Computed values

| Crystal | Symmetry | System | Functional | Remark | Result | measured |
|---|---|---|---|---|---|---|
| Al2B3N5 | R3m, #160 | under 20 GPa | DFT-PBEsol | - | volume 7.2 Å³/atom | - |
| Nb2W3Mo4 | P-3m1, #164 | -0.5% isotropic strain within the (0001) plane | DFT-r2SCAN | - | lattice constant a 4.469 Å; c lattice constant 8.371 Å; ρ 12.86 g/cm³; avg. NN distance r_NN 2.731 Å; smallest first-neighbour distance of tungsten 2.722 Å; distance from tungsten to the furthest atom in its first coordination sphere 3.179 Å | - |
| CaLaNi2Si4 | Amm2, #38 | under 6 GPa | OFR2 | - | N(E) within ~0.2 eV of E_F 0.404 states/eV per atom | - |
| In5AlP5As | P3m1, #156 | - | DFT-PBEsol | - | formation energy -0.25 eV per atom | - |
| Y2BiO2 | I4/mmm, #139 | - | DFT-r2SCAN | - | lattice constant a 3.869 Å; c lattice constant 13.49 Å; ρ 6.888 g/cm³; avg. NN distance r_NN 2.491 Å; smallest first-neighbour distance of yttrium 2.225 Å; distance from yttrium to the furthest atom in its first coordination sphere 2.225 Å | a = 3.872, c = 13.261 Å (ThCr2Si2 type, polycrystal, nominal O content x = 1.5, excess interstitial O, powder XRD Rietveld) |
| Mo3SnS7Te | P3m1, #156 | +1% strain applied along the [1-100] axis | rVV10 | without LO-TO splitting | highest optical phonon frequency at Γ 412 cm⁻¹ | - |
| gamma′-gallium selenide | R-3m, #166 | - | HSE06+D3 | - | computed direct gap E_g,dir 1.764 eV | GaSe (phase not stated): smallest direct gap 2.11 eV (77 K, at zone centre, electroreflectance) |
| BiSe2S3F | P1 | - | rVV10 | - | shear modulus (VRH average) 9.22 GPa; E_VRH 23.99 GPa; Hill-averaged Poisson ratio 0.301 | - |